Computed values

Q: What does HSE06 hybrid DFT give for Sn on P's site in zinc-blende InP in F-43m (charge -1)?
A: The Sn-In bond length (4 nearest In atoms) is 2.68 angstrom and the radial force constant k_r between Sn and each of its 4 nearest In neighbours is 7.9 eV/Å².